First-principles data

Compound  Symmetry  System  Theory  Remark  Result
Cu2SiSe3  Cc  -  r2SCAN  -  mean atomic volume 20.7 Å3/atom
MgCdZn2TeSe3  Cm  -  r²SCAN+D3(BJ)  -  mean electronic dielectric constant ε∞ 6.121; isotropically averaged refractive index n(λ → ∞) 2.474
Mg3Al2O6  R3m  -  PET-MAD-S 1.6 (machine-learned potential)  without LO-TO splitting  ω_max(Γ) 781 cm-1
ordered W0.25Mo0.75S0.25Se1.75  P3m1  at 6 GPa  HSE06+D3(BJ)  -  calculated minimum direct energy gap 1.612 eV